First-principles data

Within DFT-r2SCAN, Ir2 Si1(111) surface in Pnma, no. 62 is found to have a work function of 5.10 eV.

Within band alignment in G0W0 (on r2SCAN's bands), Al1 Sb1 Te1 Zn1(11-20) surface in R3m, no. 160 is found to have a G₀W₀ ionisation potential (IP) of 5.85 eV and a depth of the G0W0 conduction band minimum below the vacuum level at the most stable surface of 3.57 eV.

Within DFT-r2SCAN, a dilute Mn solute in Mo5C2 in C2/c is found to have a dilute heat of solution of Mn of 0.22 eV, a solution enthalpy ΔH$_{sol}$ of Mn at the solid solubility limit of 0.22 eV and a Mn impurity relaxation volume Ω$_{rel}$ of -1.7 Å³.

alpha-zinc orthovanadate was studied in DFT-r2SCAN, where its total (electronic + ionic) dielectric constant ε$_{0}$ for screening of a point charge equals 13.2.

Al1 Bi1 S3 in Ama2, no. 40 was studied in r2SCAN+rVV10, where its volume per atom equals 25.7 Å³/atom.

Within DFT-r2SCAN, Hf16 O48 W1 Zn15 in P1, no. 1 is found to have a modulus of elasticity in shear of 73 GPa and an E of 195 GPa.

Fe1 Mn3 Si4 in R3, no. 146 was studied in DFT-r2SCAN, where its bulk modulus equals 191 GPa.

samarium pyrogermanate in C2/m, no. 12 was studied in DFT-r2SCAN (remark: 4f levels left out), where its calculated band-gap energy equals 4.61 eV.

Cd1 Hg1 Se2 in I-42d, no. 122 was studied in r2SCAN+rVV10, where its volume per atom equals 28.7 Å³/atom.

Within DFT-r2SCAN, Hf3 N1 Sc1 in Pmn2$_{1}$, no. 31 is found to have a modulus of elasticity in shear of 68 GPa and an E of 173 GPa.

Within DFT-HSE06, Cr1 Lu1 O4 in I4$_{1}$/amd, no. 141 is found to have a largest local moment of 0.77 μB, a saturation magnetisation μ_0M_s of 0.00 T and a lowest energy among non-FM spin configurations, referenced to FM of -2 meV per magnetic atom.

The (101) surface of La2Rh3Al5 in Ibam was studied in DFT-r2SCAN, where its work function equals 3.62 eV.

Within r2SCAN+rVV10, Mg1 Se2 Zn1 in P-4m2, no. 115 is found to have a bulk modulus of 58 GPa.

Experimentally, HfO2 (phase not stated) has a band gap of 6.0 eV. rutile hafnia was studied in B3LYP, where its calculated band-gap energy equals 5.85 eV.

Within r2SCAN+U, Co3 Fe8 O16 Zn1 in Cm, no. 8 is found to have a largest local moment of 3.95 μB, a saturation magnetisation μ_0M_s of 0.74 T and a lowest energy among non-FM spin configurations, referenced to FM of -175 meV per magnetic atom.

Ag1 Ca3 Cu1(101) surface in P2$_{1}$/m, no. 11 was studied in r2SCAN+rVV10, where its γ$_{surf}$ equals 0.69 J/m2.

Within DFT-r2SCAN, Ca8TaNb7O24(O2)4 in P1 is found to have a bulk modulus of 98 GPa.

Within r2SCAN+rVV10, Mo2 S3 Se1 in P-6m2, no. 187 is found to have a formation energy of -0.92 eV atom⁻¹.

Al8 Bi1 Ga3 P12 in P1, no. 1 was studied in B3LYP, where its formation energy equals -0.70 eV atom⁻¹.

Co1 Ge1 Th1 in Pnma, no. 62 was studied in DFT-r2SCAN, where its formation energy equals -0.56 eV atom⁻¹.

Nd10Bi3Te3 in P-62m was studied in r2SCAN+rVV10 (remark: 4f moments left out), where its total magnetic moment per atom equals 0.00 μ_B/atom.

Ag1 P3 Si2(13-3) surface in Cc, no. 9 was studied in HSE06, as a correction to r2SCAN+rVV10, where its ionization energy (HSE06) equals 5.46 eV and its electron affinity χ calculated with HSE06 equals 4.58 eV.

Ag1 As3 Ge2 in Cc, no. 9 was studied in DFT-r2SCAN, where its total magnetic moment per atom equals 0.00 μ_B/atom.

Pt1 Zn1 Zr1 in Pnma, no. 62 was studied in DFT-r2SCAN, where its bulk modulus equals 150 GPa.